Computed values

| Compound | Space group | System | Method | Result |
|---|---|---|---|---|
| NaY2Al7C7 | P-3m1 | (01-12) facet | r2SCAN | surface energy 1.77 J/m2 |
| alpha-SrTa2O6 | - | - | r2SCAN | G-modulus 82 GPa; Young modulus 205 GPa |
| Cu6InO8 | Fm-3m | - | r2SCAN | crystallographic density Dx 5.42 g/cm^3; decomposition energy ΔEd (compound minus competing phases) 15 meV/atom; atomization energy per atom 4.15 eV/atom; density of states at the Fermi level 0.15 per eV per atom |
| Pt3RhSe4I2F2 | P1 | - | rev-vdW-DF2 | crystallographic density Dx 7.40 g/cm^3; decomposition energy ΔEd (compound minus competing phases) 81 meV/atom; density of states at the Fermi level 0.23 per eV per atom |
| CaPdGe3 | Pm-3n | (110) facet, a different cut | r2SCAN | surface energy 0.70 J/m2 |
| AgAu2Sc2InO6 | C2/m | - | HSE06 | theoretical lowest direct bandgap 2.86 eV |
| YNbO4 | I41/amd | - | r2SCAN | magnetic moment 0.00 μB per atom |
| Sc3AsTe | Pnma | - | PBEsol | ΔEf -1.15 eV/atom |
| Sb2O(SO4)(TeO3) | P-1 | - | r2SCAN | G-modulus 19 GPa; Young modulus 48 GPa |
| As6S5 | P1 | - | r2SCAN+rVV10 | decomposition energy ΔEd (compound minus competing phases) 22 meV/atom |
| Sr2HfSe4 | Pbca | - | the study of doping limits (r2SCAN+rVV10, against HSE06's band edges) | CBM energy minus n-type Fermi-level pinning energy -0.55 eV |
| ordered Sn0.5Ge0.5Te | R3m | - | HSE06 | theoretical energy band gap 0.58 eV |
| BaLaNd3Au4 | Pmmn | - | two-component LDA | positron lifetime in the defect-free lattice 305 ps |
| BaAu2SnSe4 | P422 | - | r2SCAN | crystallographic density Dx 6.95 g/cm^3; decomposition energy ΔEd (compound minus competing phases) 7 meV/atom; atomization energy per atom 3.62 eV/atom |
| Ni2SbTe2 | P63/mmc | - | r2SCAN+rVV10 | magnetic moment 0.00 μB per atom |
| Zr5N6 | C2/m | - | r2SCAN | G-modulus 131 GPa; Young modulus 328 GPa |